DFT results

[HSE06+D3] ZnIn2GeN4 in Pc, no. 7: volume = 12.9 Å³ per atom
[LDA against the same mixture relaxed again] Zr3AlC2 MAX phase in P6_3/mmc, no. 194, compare: mixture: energy in LDA above the mixture of its competing phases = 5 meV per atom
[r2SCAN meta-GGA] Ni2Si3 in P6_3/mmc, no. 194, Zr at infinite dilution: heat of solution of Zr = -0.38 eV, heat of solution of Zr at saturation = 1.93 eV, change of volume by one atom of Zr = 10.3 Å³, binding energy of Zr with a vacancy = 0.41 eV
[r2SCAN meta-GGA] CaPtO3 in Cmcm: formation energy = -1.79 eV per atom
[r2SCAN meta-GGA] Ba2ZnN2 in I4/mmm, no. 139: shear modulus = 25 GPa, Young's modulus = 65 GPa
[HSE06+D3] RhW7S16 in Amm2, no. 38, spin-paired calculation: density = 7.81 g/cm³
[r2SCAN+U] Ca12Fe3InAl4Zr8Si4O48 in C2: shear modulus = 68 GPa, Young's modulus = 174 GPa
[r2SCAN meta-GGA] Ti10Ga3As3 in P-62m: calculated band gap = 0.00 eV
[r2SCAN+rVV10] zinc-blende gallium bismuthide: formation energy = 0.01 eV per atom
[r2SCAN meta-GGA] Cd2Sn2As3P in C2, (40-1) surface: surface energy = 0.67 J/m²
[the study of adsorption in HSE06+D4 (starting from r2SCAN's structures)] indium tantalate in C2/m, no. 12, (001) surface plane: adsorption energy of OH by HSE06+D4 = 2.14 eV
[r2SCANh] In12RhV3O28 in P1, no. 1: formation energy = -1.86 eV per atom